CeNa4Se8Y3 (No. 166) by r²SCAN+rVV10 → average electron effective mass 0.65 m_0
Al2Ca5N8Si2 (No. 60) by r2SCAN → average electron effective mass 1.30 m_0
Bi2Cs3S6Sc (No. 12) by r²SCAN+rVV10 → average electron effective mass 0.57 m_0
Cl6MgSnV (No. 163) by r²SCAN+U → average electron effective mass 1.30 m_0
DyKO8Se2 (No. 147) by r2SCAN → average electron effective mass 0.61 m_0
BaF4Sn (No. 38) by r2SCAN → average electron effective mass 0.59 m_0
BiCuHfS4 (No. 74) by r2SCAN → average electron effective mass 0.42 m_0
Ga2AtBr (C2/m) by r²SCAN+rVV10 → average electron effective mass 0.41 m_0